| Formula | Space group | Case | Functional | Result |
|---|---|---|---|---|
| RhPt | No. 166 | - | PET-MAD-S 1.6 (machine-learned potential) | energy of formation 0.0 eV/atom |
| VTe2H | No. 160 | nanosheet, 2-layer-thick film | HISS | calculated smallest direct gap 2.106 eV |
| Hf2CoN2 | No. 139 | - | PBEsol+DMFT | calculated band gap 0.0 eV |
| TaPtSSe3 | No. 156 | neutral interstitial H atom (H_{i}), simulation box of 24 atoms | rVV10 | density of states within about 0.4 eV of the Fermi level 0.381 states/eV per atom |